DFT results

According to ωB97X-D3(BJ), gaseous MoF4(OH)⁻ (triplet, anion of: tetrafluoro(hydroxo)molybdenum) has a largest fluorine–molybdenum–oxygen bond angle of 119 °.
According to ωB97X-D3(BJ), gaseous MoF4(OH) (name: tetrafluoro(hydroxo)molybdenum) has a largest fluorine–molybdenum–oxygen bond angle of 114 °.